Task: estimate the HSE06 result for Ni2Pt7 [Fmmm] (remark: doubtful).
Answer: mean atomic volume 14.5 Å³/atom

Q: What does LDA give for C8H19AlCl2N2 [P21]?
A: The electron effective mass m* is 2.02 mₑ.

Q: What does HSEsol give for rutile vanadium dioxide [P4_2/mnm] (ε_[110] = +1.5%, uniaxial)?
A: The calculated E_gap is 0.00 eV.
When unstrained VO2 (monoclinic, P21/c) is measured, the optical gap is 0.62 eV (semiconducting phase, just below the 340 K transition, optical measurements).

Q: What does HSE06+D3 give for C6H3Cl3 [C2/c] (at 4 GPa)?
A: The calculated E_gap is 4.19 eV.

Q: What does r²SCAN+D3(BJ) give for C5H4F2OS2 [C2/c]?
A: The formation enthalpy is -0.47 eV atom⁻¹.

Task: estimate the r²SCAN result for MgGaAlSe2TeS [P1] (P1 chemical order, 67% hetero-pairs).
Answer: mean atomic volume 26.4 Å³/atom

Q: What does GAM give for NiVO3 [R-3] (remark: doubtful)?
A: The net spin moment is 0.20 μ_B/atom.

Q: What does r²SCAN give for LaLuCu2O6 [R32] (at 4 GPa)?
A: The mean atomic volume is 10.8 Å³/atom.

Q: What does WC give for Mo2InGaO8 [Imm2]?
A: The mean density of states in a window of roughly ±0.4 eV centred on EF is 0.367 states/eV per atom, the spin polarisation of the electronic states near the Fermi level is 37.96 % and the maximum atom-resolved spin moment is 1.008 μB.

Q: What does r²SCAN give for La4Sc4Ge4CN [Cmmm] (ε_[100] = +0.8%, uniaxial)?
A: The mean density of states in a window of roughly ±0.4 eV centred on EF is 0.490 states/eV per atom, the strain energy is 0.773 meV per atom and the axial stress under uniaxial loading (tensile positive) is 1.425 GPa.

Q: What does Stillinger-Weber (force field) give for Cd4Hg4Se7Te [Pmm2]?
A: The mean atomic volume is 28.6 Å³/atom.

Q: What does r²SCAN give for Zr2PtNiSi4 [Pm] (-1.5% (100) biaxial strain)?
A: The length of lattice vector a is 6.128 Å, the lattice parameter b is 3.010 Å, the cell parameter along the c axis is 6.779 Å, the theoretical density is 7.286 g cm⁻³, the mean NN distance is 2.485 Å and the d_min(Ni–first shell) is 2.367 Å.

Q: What does LDA (VWN) give for CoGaAl [P4_2/mmc] (ε_[001] = +2%, uniaxial)?
A: The mean density of states in a window of roughly ±0.2 eV centred on EF is 0.523 states/eV per atom.

Task: estimate the r²SCAN result for Sr2Pd3O5 [Cmmm] (at 15 GPa).
Answer: mean atomic volume 12.6 Å³/atom

Task: estimate the BEEF-vdW result for Cr3Ni2 [P4/mmm] (remark: doubtful).
Answer: mean density of states in a window of roughly ±0.2 eV centred on EF 1.230 states/eV per atom, spin polarisation of the electronic states near the Fermi level 2.40 % and maximum atom-resolved spin moment 2.320 μB

Q: What does r²SCAN give for a two-dimensional (2D) nanosheet of NbSe2Cl2 (uniaxial strain εyy = -2%, y in-plane and ⊥ shortest lattice vector)?
A: The electron affinity χ is 4.08 eV.